First-principles data

According to B3LYP-D4/C-PCM, HF-induced Ge–H bond breaking in the SiGe model cluster Ge(GeH3)(SiH3)2–H in water (3 additional explicit water molecules, 1 M etchant, direct pathway without adduct formation) (remark: this method missed its lab check; ωB97M-V's barriers for Ge and SiGe are far above those from measured etch rates) has a ΔG at 25 °C from the lower to the upper of the two points defining the ωB97M-V barrier of 147.0 kJ/mol.

At the B3LYP-D4/C-PCM level, Si-O bond breaking in Si(CH2Cl)(CH3)2-OSiH3 by water attack aided by H3PO4 in water, as a cluster model of a silylated oxide or low-k film (3 additional explicit water molecules, 1 M etchant, direct pathway without adduct formation) (remark: this method missed its lab check) shows a ΔG at 25 °C from the lower to the upper of the two points defining the ωB97M-V barrier of 108.4 kJ/mol.

At the B3LYP-D4/C-PCM level, the cleavage of the Si–O bond of Si(OH)3-OH by F⁻ in water (microsolvated by 4 extra waters, 1 mol/L etchant, associative route) (remark: this method missed its lab check) shows a ΔG at 25 °C from the lower to the upper of the two points defining the ωB97M-V barrier of 72.1 kJ/mol.

According to B3LYP-D4/C-PCM, acid hydrolysis of the Si–Ge bond in the SiGe cluster model SiH(GeH3)(OH)-GeH3 by aqueous H3O⁺ (3 additional explicit water molecules, 1 M etchant, direct pathway without adduct formation) (remark: this method missed its lab check; probably too high, as the hydronium must stay beside the bond; ωB97M-V's barriers for Ge and SiGe are far above those from measured etch rates) has a ΔG at 25 °C from the lower to the upper of the two points defining the ωB97M-V barrier of 142.9 kJ/mol.